Calculated properties

| Formula | System | Method | Remark | Result |
|---|---|---|---|---|
| amorphous phase of InGaZnO4 | reaction Ga-O + NH3 → Ga-NH2 + H-O of one molecule with one Ga-O bond, one representative site: d(Ga–O) = 1.84 Å, attacked Ga neighbors 4 O, leaving O neighbors 2 Ga + 1 Zn, ∠Ga–O–X = 118°, 122° from this bond | r2SCAN+rVV10 | this method missed its lab check on reaction energies; a learned potential made the glass; other bonds change too; the search is unsure in glasses with a metal; the attacked bond doesn't fully break | free energy of reaction (each gas at 1 bar, 25 °C) 2.57 eV; free energy of reaction (each gas at 1 bar, 400 °C) 3.21 eV; free energy of reaction (each gas at 1 bar, 900 °C) 4.02 eV |
| a-InGaZnO (In:Ga:Zn = 4:1:1) | In atom (bonded to 6 O; 3.99 Å from the defect) at interstitial H (charge -1; as H on metal; nearest metals In at 1.8 Å, In at 3.1 Å, In at 3.4 Å, In at 3.5 Å and In at 3.5 Å) | HSE06 on r2SCAN geometries | such values missed their lab check, which had only other elements; a learned potential made the glass; usually not the lowest form at this charge | quadrupole coupling C_Q of ¹¹⁵In 238 MHz |